First-principles data

According to PBE+D3, a Cl substitutional on O (Cl_O) in rutile GeO₂ (1 in 16) (remark: doubtful: it includes the strain energy of another functional's geometry) has a ΔE_sub of 4.35 eV. At the PBE+D3(BJ) level, Cl substituting for O (next to 1 Cd and 3 Sn) in CdSn2O3 (C2/m) (1 in 18) shows a ΔE_sub of 1.84 eV. At the PET-OMat-S (machine-learned potential) level, As substituting for Si (site 2 of 5) in Ge7Si5 (P3m1) (1 in 15) shows a ΔE_sub of 0.24 eV. At the PET-MAD-S 1.6 (machine-learned potential) level, a Ti substitutional on Zr (Ti_Zr) (site 3 of 3) in Zr₅Al₂C₃ (No. 12) (1 in 15) shows a ΔE_sub of 0.15 eV. According to DFT (PBE), Rb substituting for K in KNaMg2F6 (P4/mmm) (1 in 4) (remark: doubtful: it includes the strain energy of another functional's geometry) has a ΔE_sub of 0.23 eV. At the DFT (r2SCAN) level, a Sn substitutional on Nb (Sn_Nb) in Nb₂O₅ (No. 55) (1 in 8) shows a ΔE_sub of 6.48 eV. According to PBE+D3(BJ), a Hg substitutional on Ga (Hg_Ga) in cubic GaSb (1 in 16) (remark: doubtful: it includes the strain energy of another functional's geometry) has a ΔE_sub of 0.76 eV. At the PBE+D3(BJ) level, Nb substituting for Ti in 1T-TiSe2 (P-3m1) (under -3.6% of biaxial strain in the (0001) plane, 1 in 9) shows a ΔE_sub of 0.89 eV. According to DFT (r2SCAN), a Li substitutional on Cu (Li_Cu) in AlCu (No. 187) (1 in 18) has a ΔE_sub of -0.07 eV. According to DFT (PBEsol), a Zn substitutional on Ga (Zn_Ga) in Ag₃Ga (No. 221) (1 in 8) has a ΔE_sub of -0.11 eV. According to DFT (PBE), an Al substitutional on Cd (Al_Cd) in CdSnAs₂ (No. 166) (1 in 7) (remark: doubtful: it includes the strain energy of another functional's geometry) has a ΔE_sub of -0.55 eV. According to MACE-MPA-0+D3(BJ) (machine-learned potential), a P substitutional on Te (P_Te) (site 3 of 3) in ordered GaTe₀.₇₅Se₀.₂₅ (No. 164) (1 in 18) has a ΔE_sub of 0.47 eV. According to PBE+D3, a N substitutional on O (N_O) (site 2 of 4) in ordered Cd₀.₂₅Zn₀.₇₅O (No. 156) (1 in 16) (remark: doubtful: it includes the strain energy of another functional's geometry) has a ΔE_sub of 4.32 eV. At the DFT (PBE) level, Al substituting for Ge in Ge (P-3m1) (1 in 36) (remark: doubtful: it includes the strain energy of another functional's geometry) shows a ΔE_sub of 0.24 eV. At the DFT (LDA) level, a N substitutional on S (N_S) in a sheet of Pt₃SSe₅ (1 in 4) (remark: doubtful: it includes the strain energy of another functional's geometry) shows a ΔE_sub of 2.74 eV. According to DFT (PBE), a Bi substitutional on Sb (Bi_Sb) (next to 2 Se and 4 Te) in ordered Sb₂Se₀.₅Te₂.₅ (No. 2) (1 in 12) (remark: doubtful: it includes the strain energy of another functional's geometry) has a ΔE_sub of -0.30 eV.